[r2SCAN, for the best-conducting or the mean polarisation] YCdInSn (space group Pmmm, orthorhombic): lowest plasmon energy ħω_p (highest-conductivity or averaged polarization) = 12.57 eV
[r2SCAN+rVV10, for the best-conducting or the mean polarisation] Ba2C6As (space group P-3m1): lowest plasmon energy ħω_p (highest-conductivity or averaged polarization) = 17.37 eV
[r2SCAN+rVV10, for the best-conducting or the mean polarisation] ZrRu2Zn (space group Fm-3m, cubic): lowest plasmon energy ħω_p (highest-conductivity or averaged polarization) = 14.78 eV
[r2SCAN+rVV10, for the best-conducting or the mean polarisation] NbTe2 (niobium ditelluride) (space group Fd-3m, cubic): lowest plasmon energy ħω_p (highest-conductivity or averaged polarization) = 18.96 eV
[r2SCAN, for the best-conducting or the mean polarisation] Mg6HfAlB4 (space group P-6m2, hexagonal): lowest plasmon energy ħω_p (highest-conductivity or averaged polarization) = 7.24 eV
[r2SCAN+rVV10, for the best-conducting or the mean polarisation] Ac2BiSbO2 (space group P-4m2): lowest plasmon energy ħω_p (highest-conductivity or averaged polarization) = 3.66 eV
[r2SCAN, for the best-conducting or the mean polarisation] NbFeB (space group P-62m, hexagonal): lowest plasmon energy ħω_p (highest-conductivity or averaged polarization) = 22.76 eV
[r2SCAN+rVV10, for the best-conducting or the mean polarisation] ZrBe5 (space group P6/mmm, hexagonal): lowest plasmon energy ħω_p (highest-conductivity or averaged polarization) = 18.27 eV
[r2SCAN, for the best-conducting or the mean polarisation] Li5Pt3Sb3 (space group P63/mmc) (remark: above a zero of ε1 at 2.77 eV that is too damped to count): lowest plasmon energy ħω_p (highest-conductivity or averaged polarization) = 15.52 eV
[r2SCAN, for the best-conducting or the mean polarisation] In3Nb2MoS6 (space group P-62m, hexagonal), wavelength: 633, thickness: 10 (remark: above a zero of ε1 at 1.64 eV that is too damped to count): lowest plasmon energy ħω_p (highest-conductivity or averaged polarization) = 8.70 eV
[r2SCAN, for the best-conducting or the mean polarisation] MgAuIn (space group P42/mmc, tetragonal): lowest plasmon energy ħω_p (highest-conductivity or averaged polarization) = 8.48 eV
[r2SCAN, for the best-conducting or the mean polarisation] rock-salt ZrS (space group Fm-3m): lowest plasmon energy ħω_p (highest-conductivity or averaged polarization) = 4.12 eV
[r2SCAN, for the best-conducting or the mean polarisation] CaScO2 (space group R-3m, rhombohedral), wavelength: 633, thickness: 10: lowest plasmon energy ħω_p (highest-conductivity or averaged polarization) = 2.84 eV
[r2SCAN, for the best-conducting or the mean polarisation] LiBa2CuTe4 (space group P-4m2): lowest plasmon energy ħω_p (highest-conductivity or averaged polarization) = 1.88 eV
[r2SCAN+rVV10, for the best-conducting or the mean polarisation] Pd2SnTe3Se3 (space group R3, rhombohedral) (remark: above a zero of ε1 at 0.34 eV that is too damped to count): lowest plasmon energy ħω_p (highest-conductivity or averaged polarization) = 18.84 eV
[r2SCAN, for the best-conducting or the mean polarisation] PtZnAl (space group F-43m, cubic): lowest plasmon energy ħω_p (highest-conductivity or averaged polarization) = 7.32 eV
[r2SCAN+rVV10, for the best-conducting or the mean polarisation] Lu2CdIn4Sn (space group I4/mmm, tetragonal): lowest plasmon energy ħω_p (highest-conductivity or averaged polarization) = 12.60 eV
[r2SCAN+rVV10, for the best-conducting or the mean polarisation] TiTa2S6 (space group P-31m): lowest plasmon energy ħω_p (highest-conductivity or averaged polarization) = 21.60 eV
[r2SCAN, for the best-conducting or the mean polarisation] ThCu2Sn2 (space group P4/nmm, tetragonal): lowest plasmon energy ħω_p (highest-conductivity or averaged polarization) = 13.79 eV
[r2SCAN, for the best-conducting or the mean polarisation] Pd4InPbBi2 (space group Cm, monoclinic): lowest plasmon energy ħω_p (highest-conductivity or averaged polarization) = 10.85 eV
[r2SCAN+rVV10, for the best-conducting or the mean polarisation] Pd2Te4Se3 (space group P3m1, trigonal) (remark: above a zero of ε1 at 0.24 eV that is too damped to count): lowest plasmon energy ħω_p (highest-conductivity or averaged polarization) = 19.19 eV
[r2SCAN+rVV10, for the best-conducting or the mean polarisation] KCuTe2 (space group I4/mmm, tetragonal): lowest plasmon energy ħω_p (highest-conductivity or averaged polarization) = 2.75 eV
[r2SCAN, for the best-conducting or the mean polarisation] CaPtGe (space group Pnma): lowest plasmon energy ħω_p (highest-conductivity or averaged polarization) = 13.74 eV
[r2SCAN+rVV10, for the best-conducting or the mean polarisation] InMo6S8 Chevrel phase (remark: above a zero of ε1 at 0.40 eV that is too damped to count): lowest plasmon energy ħω_p (highest-conductivity or averaged polarization) = 22.13 eV
[r2SCAN+rVV10, for the best-conducting or the mean polarisation] CaGeN (space group P4/nmm, tetragonal): lowest plasmon energy ħω_p (highest-conductivity or averaged polarization) = 2.88 eV
[r2SCAN, for the best-conducting or the mean polarisation] Mo3SiP2 (space group P-62m), wavelength: 633, thickness: 10: lowest plasmon energy ħω_p (highest-conductivity or averaged polarization) = 22.73 eV
[r2SCAN, for the best-conducting or the mean polarisation] KGa2Sn2 (space group I4/mmm) (remark: above a zero of ε1 at 2.08 eV that is too damped to count): lowest plasmon energy ħω_p (highest-conductivity or averaged polarization) = 11.95 eV
[r2SCAN+rVV10, for the best-conducting or the mean polarisation] Y3ReB7 (space group Cmcm, orthorhombic) (remark: above a zero of ε1 at 0.65 eV that is too damped to count): lowest plasmon energy ħω_p (highest-conductivity or averaged polarization) = 18.93 eV
[r2SCAN, for the best-conducting or the mean polarisation] Zr2Se3 (space group C2/m, monoclinic): lowest plasmon energy ħω_p (highest-conductivity or averaged polarization) = 19.43 eV
[PBEsol, for the best-conducting or the mean polarisation] Ba8Pt3As (space group P-3m1, trigonal), wavelength: 633, thickness: 200 (remark: above a zero of ε1 at 1.81 eV that is too damped to count): lowest plasmon energy ħω_p (highest-conductivity or averaged polarization) = 8.46 eV
[r2SCAN+rVV10, for the best-conducting or the mean polarisation] CaPtN (space group P42/mmc, tetragonal): lowest plasmon energy ħω_p (highest-conductivity or averaged polarization) = 13.09 eV
[r2SCAN, for the best-conducting or the mean polarisation] InTe2 (space group P-3m1, trigonal) (remark: above a zero of ε1 at 1.43 eV that is too damped to count): lowest plasmon energy ħω_p (highest-conductivity or averaged polarization) = 15.16 eV